tetragonal Pd12SnBi3 (space group P4/mmm) by DFT (r2SCAN) -> average Bader volume per Pd atom 16.6 Å3, average Bader volume per Sn atom 15.7 Å3, average Bader volume per Bi atom 18.9 Å3